First-principles data

Within DFT (PBEsol), CaRuIrAs₂ in I4̄m2 is found to have a ρλ figure of merit for basal-plane transport of 21.42 10⁻¹⁶ Ω m², an out-of-plane (c-axis) ρλ product of 11.80 10⁻¹⁶ Ω m², a Hill-averaged Poisson ratio of 0.295, a v_L (polycrystal) of 3.634 km/s, a transverse acoustic velocity v_T in polycrystalline form of 1.960 km/s and a θ_D from the mean sound velocity of 248.5 K.